Calculated properties

wurtzite CdTe(11-20) [No. 186], 6.9 Å film
functional: PBEsol+D3
ionization potential: 5.38 eV
expt.: CdTe (F-43m): ionisation energy 5.7 eV

chalcopyrite CdGeAs2 [I-42d], (110) surface, 6.4 Å film
functional: GGA-PBE
ionization potential: 5.08 eV

Al3BiAsSb(11-20) [No. 156], 4.3 Å film
functional: LDA
ionization potential: 5.34 eV

ZnCl2 [No. 166], isolated sheet, 3 layers
functional: rev-vdW-DF2
ionization potential: 7.95 eV

GaS, isolated sheet
functional: GGA-PBEsol
ionization potential: 6.26 eV

CsCl-type CsI [Pm-3m], (110) surface, 9.9 Å film
functional: r²SCAN
ionization potential: 5.15 eV
expt.: CsI (Pm-3m): ionisation energy 6.4 eV (photoemission threshold)

As4SeS5, isolated sheet
functional: HSE06@PBE
ionization potential: 6.10 eV

MgS2(11-20) [No. 166], 5.9 Å film
functional: rVV10
ionization potential: 4.94 eV

SrCaO2(11-20) [No. 187], 8.5 Å film
functional: GGA-PBEsol
ionization potential: 2.39 eV

Na2Te(111) [No. 225], 12.3 Å film
functional: PBE0@PBE
ionization potential: 5.03 eV

vacancy-ordered double perovskite Rb2SnBr6 [Fm-3m], (111) surface, 12.7 Å film
functional: GGA-PBE
ionization potential: 6.39 eV

Sn4PbS3Te2(11-20) [No. 160], 8.6 Å film
functional: GGA-PBE
ionization potential: 4.55 eV

ZnSe, (11-20) film, about 8 Å thick
functional: GGA-PBE
ionization potential: 5.87 eV

ZrSn2S3Se3 [Cm], sheet, 1 layer
functional: r²SCAN+D3(BJ)
remark: doubtful
ionization potential: 6.23 eV

hexagonal GaTe, isolated sheet, 2 layers
functional: PBE+D3(BJ)
ionization potential: 4.89 eV
expt.: GaTe (C2/m): ionisation energy 4.95 eV

Al2TeSe, isolated sheet
functional: revPBE+D3
remark: doubtful
ionization potential: 5.29 eV

InBP2 [R3m], (11-20) surface, 3.6 Å film
functional: GGA-PBE
ionization potential: 5.21 eV

Pb3CdTe4(100) [No. 12], 21.9 Å film
functional: GGA-PBE
ionization potential: 4.13 eV

zinc-blende BN(110), 5.1 Å film
functional: GGA-PBEsol
ionization potential: 6.53 eV

InP, (110)-oriented slab, about 13 Å thick, with N for the outermost P
functional: HSE06@PBE
ionization potential: 5.19 eV

HfSTe, isolated sheet
functional: rSCAN
ionization potential: 4.76 eV

In2PBi(11-20) [No. 160], 4.4 Å film
functional: GGA-PBE
ionization potential: 4.69 eV

Ge(001) [No. 63], 19.8 Å film, hydrogen-capped
functional: HSE06@PBE
remark: doubtful: the step to a band edge, which was taken from another method's bands, may not hold here
ionization potential: 4.47 eV

CdZnBr4 [No. 12], isolated sheet, 2 layers
functional: PBE+D3(BJ)
ionization potential: 7.04 eV

CuGaPCl(11-20) [No. 160], 7.7 Å film
functional: revPBE+D3(BJ)
ionization potential: 5.13 eV

TiSi3C4(11-20) [No. 156], 6.3 Å film
functional: LDA
ionization potential: 5.18 eV

Sb2SeTe2 [No. 166], isolated sheet, 2 layers
functional: PBE+D3(BJ)
ionization potential: 5.10 eV

CdZrCSe(11-20) [No. 156], 8.0 Å film
functional: PW91
ionization potential: 4.66 eV

NaNbO3 [R3c], (11-20) surface, 11.0 Å film
functional: HSE06@PBE
ionization potential: 7.67 eV

Mo2SeS3 [No. 8], isolated sheet, 2 layers
functional: rev-vdW-DF2
remark: doubtful
ionization potential: 5.52 eV

W3Se5S, isolated sheet
functional: r²SCAN
remark: doubtful
ionization potential: 5.51 eV

h-BN-type MgO(11-20), 10.5 Å film
functional: HSE06@PBE
ionization potential: 6.56 eV
expt.: MgO (Fm-3m): ionisation energy 9.1 eV (UPS)